Calculated properties

| Formula | Symmetry | System | Theory | Remark | Result |
|---|---|---|---|---|---|
| Li2GaVO4 | I-4 | - | HSE06 | - | computed band gap Eg 3.05 eV |
| GdTaSbO | P4/nmm | - | PBEsol+SOC | - | total magnetic moment per atom 1.73 μ_B/atom |
| Cd2Si2As3N | C2 | - | LDA | doubtful: it includes the strain energy of another functional's geometry | ΔH_mix relative to CdSiAs2 (I-42d) and CdSiN2 (I-42d) 100.2 meV atom⁻¹ |
| LaHf2Al4 | I4/mmm | - | TPSS | - | computed band gap Eg 0.00 eV |
| Ba2AgCuAs2 | P-6m2 | - | r2SCAN | - | lattice parameter a 4.501 Å; c-axis length 9.103 Å; mass density 6.196 g cm⁻³; average nearest-neighbor distance ⟨dNN⟩ 2.879 Å |
| ordered ScP0.8As0.2 | Immm | - | PBEsol | - | D(E) averaged from about 0.4 eV below to about 0.4 eV above EF 0.151 states/eV per atom; G_VRH 64.44 GPa; Young's modulus (Voigt–Reuss–Hill average) 159.6 GPa; ω_max(Γ) of the simulation cell 337.5 cm-1; Poisson's ratio νH in the Hill approximation 0.238; polycrystalline P-wave velocity 7.009 km s⁻¹ |
| CuAl2-type Ta2Ni | I4/mcm | - | PET-OMAD-S (machine-learned potential) | - | elastic stiffness constant C44 81.38 GPa; Poisson's ratio νH in the Hill approximation 0.344; polycrystalline P-wave velocity 4.387 km s⁻¹; aggregate shear-wave velocity VS 2.142 km s⁻¹; Debye characteristic temperature from elastic data 289.1 K |
| TaNb2Au6Al3 | Cmmm | - | PBEsol | - | atomic volume 16.4 Å³ per atom |
| LiTiIrSn | F-43m | - | r2SCAN+D3(BJ)-ATM | - | atomic volume 15.3 Å³ per atom |
| InAl2PAs2 | P3m1 | +1% uniaxial strain along [0001] | r2SCAN | without LO-TO splitting | highest phonon wavenumber at q = 0 (without LO–TO splitting) 416 cm-1 |
| Sn3Ge2Si | Imm2 | - | GFN1-xTB (tight binding) | - | G_VRH 25.07 GPa; Young's modulus (Voigt–Reuss–Hill average) 66.95 GPa; Poisson's ratio νH in the Hill approximation 0.335; empirical-model Hv 3.785 GPa; polycrystalline P-wave velocity 4.380 km s⁻¹; aggregate shear-wave velocity VS 2.180 km s⁻¹ |
| CrNi2Ag | P4/mmm | - | N12 | - | D(E) averaged from about 0.2 eV below to about 0.2 eV above EF 0.934 states/eV per atom; average electron speed at the Fermi level 3.177 10⁵ m/s |
| FeCuC5N6O | I4mm | +2.4% biaxial strain in the (001) plane, other dimensions held | r2SCAN+rVV10 | - | largest on-site spin moment 0.746 Bohr magnetons; energy difference ΔE with respect to the unstrained lattice 11.57 meV atom⁻¹; average in-plane stress (tensile positive) 3.720 GPa |
| BaMn2Bi2 | I4/mmm | - | BEEF-vdW | - | computed band gap Eg 0.29 eV |
| AlB2-type scandium diboride | - | - | PBEsol | - | D(E) averaged from about 0.2 eV below to about 0.2 eV above EF 0.307 states/eV per atom; average electron speed at the Fermi level 6.069 10⁵ m/s |
| NbMn4Cd | F-43m | on the lattice of NbMn4In | PBEsol | - | D(E) averaged from about 0.2 eV below to about 0.2 eV above EF 1.223 states/eV per atom; electron spin polarization in an energy window around EF 52.67 %; largest on-site spin moment 0.696 Bohr magnetons |
| barium cuprate | Cmcm | - | HSE06 | - | atomic volume 16.5 Å³ per atom |
| Lu2PdAg | P4/mmm | +0.5% uniaxial strain along [110] | HSE06 | - | energy difference ΔE with respect to the unstrained lattice 0.101 meV atom⁻¹; σ (uniaxial, tension positive) 0.467 GPa |
| Ag4CaSb2 | R-3m | - | r2SCAN+rVV10 | - | D(E) averaged from about 0.2 eV below to about 0.2 eV above EF 0.146 states/eV per atom |
| ordered PbSe0.8Te0.2 | R3m | - | PBEsol | - | softest optical mode frequency at q = 0 (negative if unstable) 24.60 cm-1; average high-frequency dielectric constant 12.49; direction-averaged n(0) 3.534 |
| MgCdSi2As4 | I-4 | +2.4% uniaxial strain along [110], other dimensions held | PBEsol | doubtful | average high-frequency dielectric constant 12.11; direction-averaged n(0) 3.480 |
| cobalt digermanide | Cmce | +1.5% biaxial strain in the (001) plane | PET-OMat-S (machine-learned potential) | - | atomic volume 14.9 Å³ per atom |
| LaY2Cd | P4/mmm | on the lattice of LaY2In | PBEsol | - | D(E) averaged from about 0.2 eV below to about 0.2 eV above EF 1.398 states/eV per atom; average electron speed at the Fermi level 2.477 10⁵ m/s; intraband plasma frequency ωp (isotropic average) 3.608 eV; ωp (basal plane) 3.706 eV; free-carrier plasma energy in the c direction 3.402 eV; ρ0λ averaged over transport directions 13.13 10⁻¹⁶ Ω m² |
| AuSi2P3 | Imm2 | - | PBEsol | - | G_VRH 45.37 GPa; Young's modulus (Voigt–Reuss–Hill average) 118.7 GPa; Poisson's ratio νH in the Hill approximation 0.308; polycrystalline P-wave velocity 5.685 km s⁻¹; aggregate shear-wave velocity VS 2.995 km s⁻¹; Debye characteristic temperature from elastic data 374.1 K |
| Rb3NbSeTe3 | R3m | +1.2% biaxial strain in the (0001) plane | evGW0@r2SCAN | - | computed band gap Eg 2.96 eV |
| NaCaTeI | R3m | - | PBEsol | without LO-TO splitting | highest phonon wavenumber at q = 0 (without LO–TO splitting) 201 cm-1 |
| TiMo5 | P4/mmm | - | r2SCAN | - | phonon-limited basal-plane resistivity at 300 K 5.505 μΩ cm; 300 K lattice-scattering resistivity along c 7.249 μΩ cm; λe-ph 0.237; mean free path le of conduction electrons at 300 K 16.38 nm |
| SbN9 | R-3 | at 8 GPa | HSE06+D3(BJ) | - | computed direct gap Eg,dir 2.892 eV |
| ReFeCo | P3m1 | - | WC | - | computed band gap Eg 0.00 eV |
| SrMgCu | P4/nmm | - | LDA | - | formation energy 0.00 eV per atom |
| Ag2InSn3 | Fmm2 | - | PBEsol | doubtful: the k-mesh, or the interpolation on it, may be too coarse | ω_max(Γ) of the simulation cell 160.8 cm-1 |
| TaNiP | P6_3/mmc | - | PBEsol+DMFT | - | computed band gap Eg 0.00 eV |